Simulation summary

Si vacancy with added 4 H near the interface of SiO2 on the polar faces of 4H-SiC, d = 3.2 Å into 4H-SiC, interface 1: SiO₂/Si-face 4H-SiC(0001) by r2SCAN (remark: one site in one model; not checked against measurements) => binding energy (positive if bound) relative to 4 free H atoms (Fermi level at mid-gap of 4H-SiC) 15.75 eV, binding energy (positive if bound) relative to 4 free H atoms (Fermi level at the CBM of 4H-SiC) 13.35 eV